Relaxed structures from a DFT study of an N vacancy near the interface of pseudomorphic Al0.5Ga0.5N on GaN(0001)

They can include metastable forms and reference structures, such as a clean host or a free molecule. Learned potentials proposed many of the starting structures, and made any amorphous part.

A periodic cell (Al80Ga240N319, charge +2, net moment 1 μB), relaxed in HSE06:
639
Lattice="12.7344 11.0283 0 -12.7344 11.0283 0 0 0 25.6158" pbc="T T T"
N 0.001 1.839 0.733
N -4.778 4.594 0.683
N -1.59 4.596 0.73
N 1.589 4.594 0.686
N 4.776 4.596 0.73
N -6.37 7.351 0.683
N -3.183 7.353 0.727
N -0.003 7.351 0.683
N 3.185 7.354 0.727
N 6.364 7.351 0.683
N -11.142 10.111 0.733
N -7.962 10.109 0.687
N -4.774 10.111 0.728
N -1.595 10.108 0.681
N 1.593 10.111 0.725
N 4.773 10.108 0.681
N 7.96 10.111 0.727
N 11.14 10.109 0.686
N -9.554 12.865 0.689
N -6.367 12.867 0.73
N -3.187 12.865 0.682
N 0.001 12.868 0.725
N 3.181 12.866 0.68
N 6.368 12.868 0.726
N 9.548 12.865 0.685
N -4.778 15.622 0.683
N -1.591 15.625 0.726
N 1.589 15.623 0.682
N 4.776 15.625 0.726
N -3.183 18.382 0.728
N -0.003 18.38 0.685
N 3.185 18.382 0.729
Ga -3.19 3.674 1.335
Ga 3.178 3.674 1.338
Ga -4.781 6.431 1.334
Ga -1.588 6.437 1.348
Ga 1.586 6.432 1.335
Ga 4.779 6.437 1.348
Ga -6.372 9.187 1.335
Ga -3.179 9.194 1.347
Ga -0.006 9.188 1.333
Ga 3.187 9.194 1.346
Ga 6.361 9.188 1.333
Ga 9.554 9.193 1.348
Ga -7.964 11.945 1.338
Ga -1.597 11.945 1.333
Ga 4.769 11.945 1.332
Ga 11.136 11.945 1.338
Ga -4.77 11.95 1.348
Ga 1.596 11.951 1.345
Ga 7.962 11.95 1.347
Ga -6.362 14.708 1.349
Ga -3.189 14.701 1.333
Ga 0.004 14.707 1.346
Ga 3.178 14.701 1.333
Ga 6.371 14.707 1.347
Ga -4.781 17.459 1.334
Ga -1.588 17.464 1.347
Ga 1.586 17.458 1.334
Ga 4.78 17.464 1.348
Ga -0.006 20.215 1.338
Ga 0.004 3.68 1.351
Ga -9.546 9.193 1.351
Ga -11.138 11.95 1.353
N -3.187 3.676 3.297
N 0.001 3.677 3.31
N 3.181 3.675 3.302
N -4.778 6.432 3.296
N -1.591 6.435 3.305
N 1.589 6.433 3.297
N 4.776 6.435 3.305
N -9.55 9.192 3.31
N -6.37 9.189 3.297
N -3.183 9.192 3.304
N -0.003 9.19 3.295
N 3.184 9.192 3.303
N 6.364 9.189 3.295
N 9.551 9.191 3.305
N -11.142 11.949 3.313
N -7.962 11.947 3.302
N -4.774 11.948 3.305
N -1.595 11.946 3.294
N 1.593 11.949 3.302
N 4.772 11.946 3.294
N 7.959 11.949 3.304
N 11.14 11.947 3.302
N -6.366 14.706 3.306
N -3.187 14.703 3.295
N 0.001 14.705 3.303
N 3.181 14.703 3.295
N 6.368 14.706 3.303
N -4.779 17.46 3.296
N -1.591 17.462 3.304
N 1.589 17.46 3.297
N 4.776 17.462 3.304
N -0.003 20.218 3.302
Ga -0.003 1.838 3.931
Ga -4.777 4.596 3.931
Ga -1.596 4.597 3.928
Ga 1.592 4.598 3.932
Ga 4.775 4.597 3.928
Ga -6.367 7.352 3.931
Ga -3.186 7.353 3.927
Ga 0 7.355 3.931
Ga 3.182 7.354 3.928
Ga 6.367 7.354 3.931
Ga -11.145 10.108 3.931
Ga -7.957 10.109 3.932
Ga -4.776 10.109 3.928
Ga -1.591 10.111 3.93
Ga 1.59 10.11 3.926
Ga 4.775 10.111 3.93
Ga 7.955 10.109 3.927
Ga 11.14 10.109 3.931
Ga -9.55 12.868 3.935
Ga -6.367 12.867 3.928
Ga -3.182 12.867 3.93
Ga -0.002 12.865 3.926
Ga 3.183 12.867 3.93
Ga 6.363 12.866 3.927
Ga 9.548 12.868 3.931
Ga -4.774 15.624 3.931
Ga -1.593 15.622 3.927
Ga 1.592 15.622 3.93
Ga 4.773 15.622 3.927
Ga -3.186 18.379 3.927
Ga -0.001 18.378 3.931
Ga 3.182 18.377 3.927
N -0.002 1.838 5.902
N -4.778 4.596 5.892
N -1.595 4.596 5.892
N 1.591 4.597 5.895
N 4.775 4.596 5.893
N -6.368 7.352 5.892
N -3.186 7.353 5.89
N -0.001 7.353 5.892
N 3.182 7.353 5.89
N 6.366 7.353 5.891
N -11.145 10.109 5.902
N -7.958 10.109 5.896
N -4.777 10.109 5.891
N -1.593 10.11 5.891
N 1.59 10.109 5.888
N 4.774 10.11 5.89
N 7.956 10.109 5.89
N 11.139 10.108 5.894
N -9.552 12.867 5.904
N -6.367 12.867 5.893
N -3.184 12.866 5.891
N -0.001 12.866 5.888
N 3.182 12.866 5.89
N 6.364 12.866 5.889
N 9.547 12.867 5.893
N -4.776 15.623 5.892
N -1.593 15.622 5.889
N 1.591 15.622 5.891
N 4.773 15.622 5.889
N -3.186 18.379 5.89
N -0.002 18.378 5.893
N 3.182 18.378 5.891
Ga -3.188 3.678 6.518
Ga -0.004 3.684 6.513
Ga 3.184 3.683 6.515
Ga -4.776 6.433 6.519
Ga -1.594 6.437 6.518
Ga 1.591 6.439 6.518
Ga 4.774 6.437 6.518
Ga -9.547 9.184 6.513
Ga -6.364 9.188 6.519
Ga -3.183 9.191 6.518
Ga -0.001 9.193 6.519
Ga 3.181 9.192 6.518
Ga 6.364 9.191 6.518
Ga 9.544 9.187 6.517
Ga -11.145 11.947 6.517
Ga -7.953 11.946 6.515
Ga -4.773 11.946 6.518
Ga -1.591 11.947 6.518
Ga 1.59 11.947 6.518
Ga 4.772 11.948 6.518
Ga 7.953 11.947 6.517
Ga 11.133 11.945 6.513
Ga -6.366 14.706 6.518
Ga -3.184 14.703 6.518
Ga -0.002 14.702 6.518
Ga 3.182 14.703 6.519
Ga 6.364 14.703 6.518
Ga -4.777 17.461 6.518
Ga -1.596 17.457 6.518
Ga 1.591 17.457 6.518
Ga 4.775 17.458 6.518
Ga -0.007 20.213 6.513
N -3.186 3.677 8.482
N -0.004 3.683 8.485
N 3.184 3.682 8.486
N -4.776 6.433 8.48
N -1.594 6.436 8.483
N 1.59 6.435 8.482
N 4.774 6.436 8.483
N -9.547 9.184 8.485
N -6.367 9.189 8.482
N -3.185 9.191 8.482
N -0.001 9.191 8.48
N 3.181 9.191 8.482
N 6.364 9.191 8.479
N 9.546 9.188 8.483
N -11.145 11.947 8.512
N -7.954 11.946 8.486
N -4.775 11.946 8.483
N -1.592 11.947 8.479
N 1.59 11.947 8.481
N 4.772 11.947 8.479
N 7.953 11.946 8.482
N 11.132 11.945 8.482
N -6.368 14.705 8.485
N -3.185 14.703 8.48
N -0.002 14.703 8.482
N 3.182 14.704 8.48
N 6.365 14.704 8.482
N -4.778 17.461 8.48
N -1.596 17.458 8.483
N 1.59 17.46 8.482
N 4.775 17.459 8.483
N -0.008 20.212 8.482
Ga -0.027 1.85 9.07
Ga -4.78 4.597 9.108
Ga -1.603 4.603 9.108
Ga 1.591 4.605 9.105
Ga 4.781 4.603 9.109
Ga -6.366 7.35 9.108
Ga -3.188 7.354 9.111
Ga -0.001 7.358 9.108
Ga 3.181 7.357 9.11
Ga 6.368 7.356 9.107
Ga -11.146 10.081 9.07
Ga -7.952 10.105 9.105
Ga -4.774 10.108 9.11
Ga -1.591 10.111 9.109
Ga 1.589 10.11 9.111
Ga 4.773 10.111 9.108
Ga 7.951 10.108 9.11
Ga 11.133 10.104 9.102
Ga -9.531 12.878 9.073
Ga -6.358 12.869 9.109
Ga -3.179 12.866 9.107
Ga -0.001 12.864 9.111
Ga 3.182 12.866 9.109
Ga 6.359 12.866 9.11
Ga 9.537 12.87 9.105
Ga -4.772 15.625 9.108
Ga -1.594 15.618 9.11
Ga 1.591 15.618 9.108
Ga 4.772 15.619 9.111
Ga -3.189 18.377 9.11
Ga -0.004 18.368 9.105
Ga 3.183 18.368 9.108
N -0.019 1.842 11.082
N -4.776 4.597 11.07
N -1.597 4.594 11.077
N 1.593 4.596 11.073
N 4.774 4.594 11.077
N -6.367 7.353 11.07
N -3.189 7.351 11.075
N 0.001 7.353 11.07
N 3.179 7.351 11.075
N 6.369 7.355 11.068
N -11.15 10.092 11.082
N -7.958 10.111 11.073
N -4.779 10.107 11.075
N -1.591 10.11 11.069
N 1.587 10.108 11.074
N 4.775 10.111 11.069
N 7.954 10.108 11.074
N 11.14 10.109 11.071
N -9.544 12.871 11.088
N -6.369 12.866 11.077
N -3.181 12.867 11.068
N -0.003 12.864 11.074
N 3.183 12.868 11.069
N 6.36 12.865 11.074
N 9.547 12.869 11.07
N -4.773 15.625 11.07
N -1.595 15.62 11.074
N 1.592 15.624 11.07
N 4.77 15.621 11.075
N -3.188 18.378 11.075
N 0 18.378 11.07
N 3.179 18.378 11.077
Ga -11.15 11.944 11.43
Ga -3.194 3.678 11.707
Ga -0.002 3.697 11.686
Ga 3.183 3.697 11.699
Ga -4.778 6.432 11.71
Ga -1.593 6.442 11.695
Ga 1.588 6.444 11.71
Ga 4.777 6.444 11.694
Ga -9.535 9.179 11.686
Ga -6.361 9.184 11.71
Ga -3.18 9.192 11.699
Ga -0.003 9.193 11.71
Ga 3.183 9.195 11.699
Ga 6.359 9.191 11.709
Ga 9.539 9.185 11.698
Ga -7.941 11.938 11.699
Ga -4.765 11.946 11.694
Ga -1.592 11.945 11.71
Ga 1.592 11.948 11.7
Ga 4.768 11.946 11.71
Ga 7.948 11.947 11.696
Ga 11.115 11.937 11.694
Ga -6.36 14.709 11.696
Ga -3.185 14.701 11.71
Ga 0 14.702 11.699
Ga 3.179 14.7 11.71
Ga 6.365 14.704 11.699
Ga -4.781 17.46 11.71
Ga -1.598 17.454 11.696
Ga 1.587 17.452 11.707
Ga 4.78 17.456 11.695
Ga -0.024 20.201 11.694
N 0.039 3.69 13.649
N -9.52 9.218 13.649
N -3.213 3.658 13.68
N 3.159 3.672 13.674
N -4.805 6.417 13.68
N 1.561 6.411 13.68
N -1.559 6.453 13.653
N 4.806 6.463 13.652
N -6.401 9.175 13.68
N -3.153 9.207 13.655
N -0.03 9.172 13.679
N 3.212 9.209 13.655
N 6.335 9.176 13.679
N 9.579 9.208 13.655
N -7.975 11.929 13.675
N -1.619 11.929 13.679
N 4.742 11.93 13.679
N 11.099 11.923 13.672
N -4.734 11.96 13.652
N 1.622 11.966 13.655
N 7.98 11.962 13.653
N -6.335 14.724 13.657
N -3.215 14.684 13.679
N 0.029 14.723 13.656
N 3.153 14.688 13.679
N 6.397 14.722 13.655
N -4.809 17.445 13.679
N 1.56 17.446 13.68
N -1.571 17.474 13.653
N 4.809 17.48 13.653
N -0.044 20.194 13.672
Ga -0.181 1.932 14.335
Al -4.784 4.598 14.263
Ga -1.615 4.624 14.281
Al 1.593 4.608 14.274
Ga 4.812 4.639 14.282
Al -6.365 7.351 14.264
Ga -3.184 7.359 14.277
Al 0 7.358 14.264
Ga 3.183 7.363 14.278
Al 6.369 7.361 14.263
Ga -11.152 9.906 14.335
Al -7.948 10.105 14.274
Ga -4.767 10.106 14.278
Al -1.591 10.109 14.262
Ga 1.593 10.114 14.276
Al 4.77 10.111 14.262
Ga 7.952 10.109 14.277
Al 11.122 10.099 14.273
Ga -6.311 12.878 14.282
Al -3.173 12.865 14.263
Ga 0.004 12.866 14.276
Al 3.18 12.865 14.262
Ga 6.358 12.868 14.276
Al 9.508 12.872 14.266
Al -9.32 13 14.341
Al -4.767 15.628 14.264
Ga -1.591 15.616 14.277
Al 1.59 15.614 14.263
Ga 4.777 15.618 14.277
Al -0.017 18.342 14.266
Ga 3.196 18.346 14.281
Ga -3.188 18.379 14.278
N 0.03 1.853 16.225
N -4.807 4.576 16.157
N -1.561 4.609 16.231
N 1.56 4.576 16.16
N 4.803 4.612 16.233
N -6.4 7.334 16.158
N -0.033 7.333 16.158
N 6.334 7.334 16.158
N -3.155 7.368 16.233
N 3.212 7.369 16.233
N -11.115 10.129 16.225
N -7.991 10.092 16.16
N -4.747 10.126 16.233
N -1.625 10.091 16.157
N 1.62 10.126 16.233
N 4.742 10.091 16.158
N 7.987 10.127 16.233
N 11.108 10.09 16.159
N -9.582 12.849 16.152
N -3.216 12.848 16.157
N 3.15 12.849 16.158
N 9.52 12.847 16.156
N -6.339 12.883 16.233
N 0.028 12.884 16.233
N 6.395 12.884 16.232
N -4.809 15.605 16.158
N -1.564 15.641 16.233
N 1.559 15.608 16.157
N 4.804 15.642 16.232
N -3.156 18.397 16.233
N -0.033 18.365 16.156
N 3.211 18.402 16.231
Ga -3.198 3.673 16.812
Al 0.007 3.702 16.818
Ga 3.173 3.7 16.83
Ga -4.783 6.427 16.808
Al -1.587 6.442 16.805
Ga 1.582 6.441 16.811
Al 4.782 6.446 16.807
Al -9.525 9.184 16.818
Ga -6.366 9.179 16.811
Al -3.175 9.194 16.802
Ga -0.009 9.189 16.806
Al 3.188 9.197 16.802
Ga 6.354 9.187 16.808
Al 9.544 9.188 16.806
Ga -7.944 11.927 16.83
Al -4.761 11.948 16.806
Ga -1.598 11.942 16.806
Ga 4.763 11.943 16.806
Al 7.956 11.949 16.805
Ga 11.109 11.928 16.827
Al -11.135 11.952 16.8
Al 1.597 11.951 16.801
Al -6.356 14.711 16.808
Ga -3.192 14.698 16.808
Al 0.005 14.706 16.802
Ga 3.174 14.698 16.806
Al 6.371 14.707 16.802
Ga -4.787 17.456 16.809
Al -1.592 17.46 16.805
Ga 1.582 17.451 16.811
Al 4.785 17.461 16.805
Ga -0.035 20.2 16.827
N 0.035 3.693 18.696
N -1.558 6.451 18.694
N 4.809 6.452 18.695
N -9.519 9.213 18.696
N -3.151 9.21 18.693
N 3.217 9.209 18.693
N 9.586 9.211 18.695
N -11.108 11.968 18.68
N -4.743 11.968 18.695
N 1.625 11.967 18.693
N 7.994 11.968 18.694
N -6.334 14.724 18.696
N 0.034 14.726 18.693
N 6.401 14.725 18.693
N -1.557 17.484 18.694
N 4.808 17.484 18.694
N -3.214 3.658 18.763
N 3.151 3.657 18.767
N -4.808 6.416 18.762
N 1.56 6.413 18.764
N -6.401 9.173 18.764
N -0.032 9.171 18.762
N 6.336 9.172 18.763
N -7.992 11.93 18.767
N -1.624 11.929 18.762
N 4.744 11.93 18.762
N 11.113 11.93 18.766
N -3.216 14.687 18.763
N 3.152 14.688 18.762
N -4.807 17.444 18.763
N 1.56 17.446 18.763
N -0.031 20.203 18.766
Ga 0.009 1.844 19.347
Al -4.784 4.593 19.337
Ga -1.587 4.603 19.344
Al 1.585 4.596 19.345
Ga 4.788 4.604 19.346
Al -6.373 7.348 19.338
Ga -3.176 7.358 19.339
Al -0.007 7.351 19.338
Ga 3.192 7.36 19.34
Al 6.362 7.35 19.338
Ga -11.134 10.116 19.347
Al -7.962 10.104 19.346
Ga -4.765 10.114 19.34
Al -1.597 10.107 19.335
Ga 1.599 10.115 19.336
Al 4.768 10.107 19.336
Ga 7.965 10.115 19.34
Al 11.132 10.104 19.346
Al -9.557 12.863 19.344
Ga -6.353 12.874 19.346
Al -3.188 12.864 19.337
Ga 0.009 12.871 19.336
Al 3.177 12.863 19.335
Ga 6.373 12.872 19.338
Al 9.54 12.865 19.342
Al -4.779 15.621 19.338
Ga -1.583 15.627 19.338
Al 1.586 15.618 19.336
Ga 4.783 15.628 19.338
Ga -3.176 18.385 19.34
Al -0.007 18.373 19.342
Ga 3.192 18.382 19.343
N -4.81 4.575 21.226
N 1.556 4.574 21.23
N -6.403 7.333 21.227
N -0.035 7.331 21.226
N 6.331 7.332 21.227
N -7.995 10.09 21.23
N -1.628 10.089 21.225
N 4.74 10.089 21.225
N 11.108 10.09 21.23
N -9.588 12.845 21.228
N -3.22 12.847 21.226
N 3.148 12.847 21.224
N 9.517 12.846 21.228
N -4.812 15.603 21.227
N 1.556 15.605 21.225
N -0.035 18.363 21.228
N 0.032 1.855 21.297
N -1.561 4.612 21.297
N 4.804 4.612 21.299
N -3.153 7.37 21.295
N 3.213 7.369 21.296
N -11.113 10.13 21.297
N -4.746 10.127 21.296
N 1.622 10.127 21.294
N 7.99 10.127 21.296
N -6.339 12.884 21.298
N 0.03 12.885 21.294
N 6.398 12.885 21.294
N -1.562 15.642 21.295
N 4.806 15.642 21.294
N -3.154 18.399 21.296
N 3.213 18.4 21.297
Ga -3.195 3.671 21.871
Al 0.005 3.68 21.874
Ga 3.173 3.671 21.874
Ga -4.786 6.428 21.868
Al -1.587 6.437 21.87
Ga 1.581 6.429 21.87
Al 4.78 6.438 21.871
Al -9.545 9.194 21.874
Ga -6.376 9.184 21.871
Al -3.178 9.194 21.869
Ga -0.01 9.186 21.866
Al 3.188 9.195 21.868
Ga 6.356 9.185 21.868
Al 9.554 9.193 21.872
Ga -7.969 11.942 21.874
Ga -1.602 11.942 21.866
Ga 4.764 11.942 21.866
Ga 11.131 11.942 21.874
Al -11.137 11.951 21.877
Al -4.769 11.95 21.871
Al 1.597 11.951 21.866
Al 7.963 11.951 21.87
Al -6.361 14.708 21.873
Ga -3.194 14.699 21.868
Al 0.005 14.708 21.867
Ga 3.173 14.699 21.866
Al 6.372 14.708 21.868
Ga -4.786 17.456 21.869
Al -1.587 17.465 21.87
Ga 1.581 17.455 21.87
Al 4.781 17.465 21.87
Ga -0.011 20.212 21.874
N -3.218 3.657 23.825
N 0.035 3.696 23.765
N 3.149 3.656 23.827
N -4.81 6.414 23.823
N 1.557 6.413 23.825
N -1.557 6.453 23.762
N 4.81 6.453 23.763
N -9.517 9.212 23.765
N -6.402 9.172 23.826
N -3.149 9.211 23.761
N -0.034 9.171 23.822
N 3.218 9.211 23.761
N 6.333 9.171 23.823
N 9.586 9.211 23.764
N -7.994 11.929 23.827
N -1.626 11.928 23.822
N 4.741 11.928 23.822
N 11.109 11.929 23.827
N -11.108 11.968 23.767
N -4.741 11.968 23.763
N 1.626 11.968 23.759
N 7.994 11.968 23.762
N -6.333 14.725 23.764
N -3.218 14.685 23.823
N 0.035 14.726 23.76
N 3.149 14.686 23.822
N 6.402 14.725 23.761
N -4.81 17.442 23.824
N 1.558 17.443 23.825
N -1.557 17.483 23.762
N 4.81 17.483 23.762
N -0.034 20.2 23.827
Ga 0.005 1.842 24.398
Al -4.78 4.594 24.4
Ga -1.587 4.599 24.394
Al 1.587 4.594 24.404
Ga 4.781 4.599 24.395
Al -6.371 7.35 24.401
Ga -3.179 7.356 24.392
Al -0.004 7.351 24.4
Ga 3.188 7.357 24.392
Al 6.363 7.351 24.4
Ga -11.138 10.113 24.398
Al -7.963 10.107 24.404
Ga -4.77 10.113 24.393
Al -1.596 10.108 24.399
Ga 1.597 10.113 24.39
Al 4.771 10.108 24.399
Ga 7.963 10.113 24.392
Al 11.138 10.107 24.404
Al -9.555 12.865 24.406
Ga -6.361 12.87 24.395
Al -3.187 12.865 24.4
Ga 0.005 12.87 24.39
Al 3.179 12.865 24.398
Ga 6.371 12.87 24.391
Al 9.546 12.865 24.403
Al -4.779 15.622 24.401
Ga -1.587 15.627 24.391
Al 1.588 15.621 24.399
Ga 4.78 15.627 24.391
Ga -3.179 18.384 24.393
Al -0.004 18.378 24.402
Ga 3.189 18.383 24.394
